First-principles data

Task: estimate the r2SCAN on HSE06 geometries result for In on Si's site next to interstitial Cr in diamond cubic Si (Fd-3m) (charge +1, spin 2, about Cs symmetry, nucleus: In with 4 Si at 2.45 to 2.68 Å and 1 Cr at 2.61 Å, part of the defect, 2.61 Å from the atom with the most spin) (remark: rough, as it's sensitive to the k-mesh; the isotropic part lacks core polarization; in a test radical the isotropic part was over 25% off the all-electron value).
Answer: isotropic part of the ¹¹⁵In hyperfine interaction -8.66 MHz and axial component of the ¹¹⁵In hyperfine tensor, (A∥ − a_iso)/2 -9.95 MHz